First-principles data

1. monoclinic Se4 Sn1 Ti1 (C2/m), two-dimensional (2D) nanosheet, 2 monolayers: PBE+D3(BJ) average nearest-neighbour interatomic distance 2.591 Å, geometric thickness (center to center of the outermost atoms) 9.210 Å, average spacing between adjacent layers 6.004 Å
2. trigonal Ge2 Se1 Sn1 Te2 (P3m1), V_Ge[0] (next to 3 Se and 3 Te), 24-atom supercell, referenced to the pure elements: PW91 (remark: doubtful: it includes the strain energy of another functional's geometry) formation energy 0.54 eV
3. 4H-SnS2 (P63mc), sheet, 1 layer: PET-OMAD-S+D3(BJ) (machine-learned potential) cleaving energy 0.49 J/m2
4. tetragonal tin antimonide (P4/mmm), (100) facet, 9.3 Å slab: GGA-PBE density of states within about 0.2 eV of the Fermi energy 0.565 states/eV per atom
5. rutile TiO2 (P42/mnm), (100) surface, 6.9 Å film: GGA-PBEsol E_surf 0.93 J/m2 [expt.: TiO2 (rutile, P42/mnm): mean surface energy = 2.2 J/m² (calorimetry)]
6. CoCuGe2 (Pmn21), (100) surface, 3.5 Å film: GGA-PBEsol electron work function 4.71 eV
7. monoclinic Ge1 N4 Si2 (Pm), V_N[0] (site 5 of 8), periodic cell with 28 atoms: GGA-PBEsol (remark: doubtful) total spin moment ms of the cell 0.252 μ_B, largest on-site spin moment 0.035 μ_B
8. trigonal Al1 As1 In2 P2 (P3m1): HSE06 computed largest Eg near the Fermi energy 1.274 eV, computed HOMO-LUMO gap 1.274 eV
9. tetragonal rutile stannic oxide, V_Sn[0], periodic cell with 24 atoms: GGA-PBEsol total spin moment ms of the cell 3.992 μ_B, largest on-site spin moment 0.563 μ_B
10. monoclinic Al2 Ga1 In1 N4 (Cm), (010) facet, 8.1 Å slab: PBE0@PBE computed VBM–CBM gap 3.22 eV
11. L10 FeNi, (110) facet, 3.5 Å slab: GGA-PBE density of states within about 0.2 eV of the Fermi energy 1.020 states/eV per atom, spin polarization ratio near the Fermi energy -66.15 %, largest on-site spin moment 2.899 μ_B
12. C15 CaIr2 (Fd-3m): revPBE density of states within about 0.4 eV of the Fermi energy 0.885 states/eV per atom
13. rhombohedral IGZO (R3m), Zn_In[0], periodic cell with 28 atoms: GGA-PBE mean outward NN displacement Δr around the defect -0.036 Å, maximum host-atom displacement 0.068 Å
14. rhombohedral Ca1 Cu2 Sn2 Zr1 (R3m), (11-20) facet, 6.7 Å slab: GGA-PBE E_surf 1.21 J/m2
15. O1 Pb2 S1, two-dimensional (2D) nanosheet: GGA-PBEsol (remark: doubtful: the cell and its end members may not have kept one structure) mixing enthalpy ΔH_mix with respect to PbO and PbS in the same 2D structure 281.2 meV per atom
16. triclinic Ga4 S3 Se3 (P1): GGA-PBE ρ_calc 4.180 g/cc, average nearest-neighbour interatomic distance 2.379 Å, a 6.565 Å, unit-cell edge length b 6.654 Å, c 6.752 Å, mean nearest-neighbour (NN) distance of selenium for a coordination number of 2 2.406 Å
17. rhombohedral C5 Hf8 (R-3m): WC (remark: doubtful: it includes the strain energy of another functional's geometry) E_f -0.83 eV per atom
18. SiGe (P21/m), neutral Ge interstitial, under +2% of biaxial strain in the (001) plane ({110} on the underlying cubic axes), 64-atom cell: r²SCAN computed largest Eg near the Fermi energy 0.508 eV, computed HOMO-LUMO gap 0.000 eV [expt.: Si0.5Ge0.5 (alloy, amorphous): optical gap = 1.45 eV (film, hydrogenated a-Si,Ge:H, about 50 at.% Ge, glow discharge, Tauc plot)]
19. monoclinic Al1 Ga1 In1 N4 Sc1 (Pm): HSE06 computed VBM–CBM gap 2.97 eV
20. orthorhombic Mo1 O12 Re3 (Cmmm): LDA a 7.509 Å, unit-cell edge length b 15.03 Å, c 3.751 Å
21. pyrochlore Lu₂Zr₂O₇ (Fd-3m): GGA-PBEsol (remark: doubtful) E_f -3.47 eV per atom
22. Ti2CO2 (I-4m2), sheet, 3 layers: PBE+D3(BJ) VBM depth below vacuum 6.71 eV
23. hexagonal Mo1 S4 Ta1 (P-6m2), V_Mo[0], periodic cell with 24 atoms: r²SCAN+rVV10 density of states within about 0.4 eV of the Fermi energy 0.660 states/eV per atom
24. monoclinic La2 Lu1 O9 Y3 (Cm), Lu_Y[0] (site 3 of 3), 30-atom supercell, referenced to the pure elements: GGA-PBEsol (remark: doubtful: it includes the strain energy of another functional's geometry) formation energy 0.23 eV